Computed values

We ran EAM (force field) on a (11-20)-oriented surface of rhombohedral NiPd (#166) (5.3 Å film) and found that its E_surf is 1.77 J m⁻².
When a (110)-oriented surface of cubic CuNi2Zn (#225) (8.1 Å film) is calculated with MACE-MPA-0 (machine-learned potential), the E_surf is 1.52 J m⁻².
When a (110)-oriented surface of CaF2-type cobalt disilicide (5.6 Å film) is calculated with PBEsol, the E_surf is 1.96 J m⁻².
We ran PBEsol on a (10-11)-oriented surface of trigonal CaCd2Sb2 (#164) (10.6 Å film) and found that its E_surf is 0.58 J m⁻².
When the (11-20) surface of delafossite PdCoO2 (R-3m) (5.7 Å film) is calculated with PBEsol (remark: doubtful: it includes the strain energy of another functional's geometry), the E_surf is 1.81 J m⁻².
We ran MACE-MPA-0 (machine-learned potential) on the (010) surface of Sc2AlN3 (Immm) (4.5 Å film) and found that its E_surf is 0.90 J m⁻².
We ran r²SCAN on the (11-20) surface of TaVC (P3m1) (6.1 Å film) (remark: doubtful: it includes the strain energy of another functional's geometry) and found that its E_surf is 3.58 J m⁻².
When the (100) surface of Ga3NAs2 (Imm2) (5.7 Å film) is calculated with PET-MAD-S 1.6 (machine-learned potential), the E_surf is 0.69 J m⁻².
We ran PBE on a (110)-oriented surface of tetragonal C3Ta2V (#139) (8.7 Å film) (remark: doubtful: it includes the strain energy of another functional's geometry) and found that its E_surf is 1.41 J m⁻².
When the (11-20) surface of TiSiC2 (P63mc) (4.8 Å film) is calculated with MACE-MPA-0 (machine-learned potential), the E_surf is 1.97 J m⁻².
When a (10-10)-oriented surface of trigonal HfO6Ta2 (#164) (6.3 Å film) is calculated with PBE, the E_surf is 0.55 J m⁻².
We ran PBEsol on a (11-20)-oriented surface of trigonal BIn2PSb2 (#156) (8.4 Å film) (remark: doubtful: it includes the strain energy of another functional's geometry) and found that its E_surf is 0.38 J m⁻².
When the (11-20) surface of MgHgTe2 (R3m) (9.2 Å film) is calculated with PET-OMAD-S (machine-learned potential), the E_surf is 0.24 J m⁻².
We ran PW91 on a (0001)-oriented surface of sapphire (alumina) (4.4 Å film) (remark: doubtful: it includes the strain energy of another functional's geometry) and found that its E_surf is 1.70 J m⁻². As measured, Al2O3 (R-3c) has a mean surface energy of 1 J/m² (from equilibrium with liquid nickel, sessile drop).
When the (11-20) surface of Au2AgPd (P-6m2) (8.7 Å film) is calculated with MACE-MPA-0 (machine-learned potential), the E_surf is 1.02 J m⁻².
We ran LDA on a (100)-oriented surface of tetragonal CaMnSi (#129) (9.7 Å film) (remark: doubtful: it includes the strain energy of another functional's geometry) and found that its E_surf is 1.48 J m⁻².
We ran PET-OMAD-S (machine-learned potential) on the (11-20) surface of AlB3P2As2 (R3m) (8.5 Å film) and found that its E_surf is 1.14 J m⁻².
When the (0001) surface of D019 MoCo3 (P63/mmc) (6.1 Å film) is calculated with EAM (force field), the E_surf is 1.83 J m⁻².
We ran PBEsol on the (11-20) surface of Cd4HgSSe4 (R3m) (6.4 Å film) and found that its E_surf is 0.34 J m⁻².
We ran PBEsol on a (101)-oriented surface of tetragonal zirconia (11.8 Å film) and found that its E_surf is 1.17 J m⁻². Experimentally, ZrO2 (tetragonal, P42/nmc) has a mean surface energy of 0.9 J/m² (nanostructure, surface enthalpy, nanocrystalline samples, area from XRD crystallite size, oxide melt solution calorimetry).
When a (11-20)-oriented surface of hexagonal Ge4LaSr (#191) (4.4 Å film) is calculated with LDA, the E_surf is 0.81 J m⁻².
We ran LDA on a (110)-oriented surface of D03 triiron silicide (9.9 Å film) (remark: doubtful: it includes the strain energy of another functional's geometry) and found that its E_surf is 2.88 J m⁻².
When a (110)-oriented surface of cubic gallium antimonide (12.8 Å film) is calculated with SevenNet-0+D3(BJ) (machine-learned potential), the E_surf is 0.59 J m⁻².
We ran PET-MAD-S 1.6 (machine-learned potential) on a (110)-oriented surface of tetragonal GeSiW (#107) (9.2 Å film) and found that its E_surf is 1.76 J m⁻².